Simulation summary

r2SCAN meta-GGA predicts that the (110) surface of K2AlF5 (space group P4/mmm) has a surface energy per unit area of 0.41 J m⁻².
r²SCAN+rVV10 predicts that the (0001) facet of Nd₂GeBr₂ (space group P3̄m1) has a surface energy per unit area of 0.11 J m⁻².
r²SCAN+rVV10 predicts that the (103̄) facet of Sb₃AsTe₆ (space group P2₁/m) has a surface energy per unit area of 0.21 J m⁻².
r2SCAN meta-GGA gives the (101) surface of AgBiOTe (space group P4/nmm) a surface energy per unit area of 0.37 J m⁻².
r2SCAN meta-GGA gives the (100) surface of Ta (space group Im-3m) a surface energy per unit area of 2.67 J m⁻². When Ta (Im-3m) is measured, the mean surface energy is 2.5 J/m² (solid at melting point).
r2SCAN meta-GGA predicts that the (010) facet of NaCd₃O₄ (space group Cmmm) has a surface energy per unit area of 0.60 J m⁻².
r2SCAN meta-GGA predicts that the (010) facet of LaTh₃N₄ (space group Cmmm) has a surface energy per unit area of 1.10 J m⁻².
r2SCAN meta-GGA gives the (001) facet of Sc₃MgRu₂ (space group P4/mmm) a surface energy per unit area of 0.82 J m⁻².